Crystal; Case; Functional; Remark; Result
thermal ALD of RuSi using RuCl4 followed by SiH3N(CH3)2 on Ru/Si-terminated CsCl-type RuSi(110); doses: 10 Pa for 2 s then 100 Pa for 10 s, with 5 s purges; a mean-field microkinetic model on rev-vdW-DF2 (worse than guessing on published processes); "this model missed its lab check; growth from the precursor alone may be false; some by-products' volatility is assumed; saturation is unsure, as dense layers rebuild the surface; no growth of RuSi, with solid C favoured; that may be false, as this functional puts deposition too far uphill; not yet steady"; "net growth per cycle (GPC) of Ru at 100 °C 0.074 atoms/nm²; net growth per cycle (GPC) of Si at 100 °C 0.11 atoms/nm²"
Ru-on-Ru(0001) thermal ALD with Ru(C5H4Et)2, O2 and NH3 dosed in that order; doses: 10 Pa for 2 s then 100 Pa for 10 s then 100 Pa for 10 s, with 5 s purges; a mean-field microkinetic model on rev-vdW-DF2 (worse than guessing on published processes); "this model missed its lab check; the model has no sink for the precursor's carbon, so any that stays limits growth; self-limited growth; may be a numerical spike"; net growth per cycle (GPC) of Ru at 200 °C 0.81 atoms/nm²